Formula & Space group & System & Functional & Remark & Result \\
\hline
step CCC* → C2* + C* on θ-CuAl$_2$(101) terminated by both Al and Cu & - & - & rev-vdW-DF2 & the surface itself rearranges & d(C–C) at the saddle point for the bond being cleaved 1.95 Å; imaginary frequency of the transition state (magnitude, rigid slab) 307 1/cm; Bader charge on the adsorbate in the transition state (net) -4.28 e; ΔZPE‡ (forward) -0.07 eV \\
amorphous SiO$_2$ surface with 1.4 free OH/nm² & - & etch step (*O)3Si(OH) + HF(g) → (*O)2SiF(OH) + *OH (HF breaking the Si-O back bond), surface Si with pre-reaction bonds to O of 1.62, 1.63, 1.65 and 1.66 Å, of which the 1.66 Å one breaks, lateral cell area 1.45 nm² & HSE06-D3(BJ)//r²SCAN+rVV10 with a CCSD(T) cluster correction & not checked against measurements; one patch of a glass that a learned potential made; one site of one small amorphous model; the surface is metastable, as it has a lower form & adsorption energy of the pre-reaction complex (negative if exothermic) -0.38 eV \\
H$_2$* → 2 H* on Al/Co-terminated CoAl(110) with 7.7 CH$_3$ per nm² preadsorbed & - & cell cross-section 0.91 nm^2 & RPBE//rev-vdW-DF2 & it may split as it lands & forward barrier E$_a$,fwd, referenced to the adsorbed reactant 1.46 eV \\
monoclinic hafnium oxide & - & zirconium-on-hafnium substitution adjacent to nitrogen at an interstitial site ($\mathrm{Zr_{Hf}}$–$\mathrm{N_{i}}$), q = +3 & r²SCAN & such values missed their lab check & initial-state chemical shift of the oxygen 1s binding energy for one atom 2.0 Å from the centre of the defect, referenced to the perfect lattice 0.89 eV; initial-state O 1s core-level binding energy shift relative to pristine bulk for an atom 2.1 Å from the defect center (3rd highest value among 3 inequivalent site types at that distance) 0.48 eV; initial-state O 1s core-level binding energy shift relative to the pristine crystal for an atom 2.1 Å from the defect center (2nd highest value among 3 inequivalent site types at that distance) 2.40 eV; oxygen 1s initial-state core-level shift (CLS) in binding energy with respect to the pristine crystal, for the one atom with the highest value among 3 inequivalent types 2.1 Å from the center of the defect 2.84 eV; initial-state O 1s ΔBE referenced to the defect-free host (1 atom, distance to defect center 2.2 Å, algebraic minimum over 2 nonequivalent sites at that distance) 0.75 eV; initial-state ΔE$_B$(O 1s) w.r.t. perfect crystal (one atom at r = 2.2 Å from defect center, higher-valued of 2 site types at this r) 2.58 eV \\
ordered Hf$_{0.5}$Zr$_{0.5}$O$_2$ & Pc, no. 7 & carbon-on-oxygen substitution adjacent to a scandium-on-hafnium substitution ($\mathrm{C_{O}}$–$\mathrm{Sc_{Hf}}$), polar o-phase, alternating Hf/Zr (001) layers, q = +2, 3-coordinate O site, defect point group C1 & PBEsol at r²SCAN's lattice & - & length of the shortest C–O bond at the defect center 1.359 Å \\
Se on S's site in free-standing monolayer GeS (puckered) & - & - & r²SCAN+rVV10 & an unsure charge correction; such values missed their lab check & (0/2-) charge transition level above the VBM 2.50 eV; (0/2-) charge transition level below the CBM -0.52 eV; ε(0/-2) − E$_{vac}$ -2.84 eV \\
reaction Sc(MeCp)* → Sc* + (MeCp)* on Sc/Si-terminated ScSi(010) (axes c < a < b) & - & - & harmonic transition-state theory on RPBE//rev-vdW-DF2 & the saddle has no imaginary mode on a rigid slab; DFT didn't follow the whole path & log10 k$_{fwd}$ (s⁻¹) at 200 °C -3.0; log10 k$_{fwd}$ (s⁻¹) at 300 °C -0.4; log10 k$_{fwd}$ (s⁻¹) at 400 °C 1.4; 300 °C reverse rate constant per site at unit coverages, log10(k/s⁻¹) 7.7 \\
hafnium silicate (HfSiO$_4$) & I4$_1$/amd, no. 141 & phosphorus-on-silicon substitution adjacent to a vacant hafnium site ($\mathrm{P_{Si}}$–$\mathrm{Va_{Hf}}$), charge 0, spin 1/2, about C1 symmetry, nucleus: O with 1 Si at 1.63 Å and 2 Hf at 2.11 to 2.26 Å, 2.85 Å from the atom with the most spin & HSE06 & this charge is never the stable one & isotropic ¹⁷O hyperfine constant A$_{iso}$ -3.38 MHz; ¹⁷O anisotropic HFCC A$_{aniso}$ (A∥ = A$_{iso}$ + 2A_aniso) -2.92 MHz; ¹⁷O C$_Q$ 2.92 MHz; quadrupole asymmetry parameter 0.87; net spin within the atom's Voronoi cell 0.014 electrons; integrated s spin density inside the atomic PAW sphere 0.001 electrons \\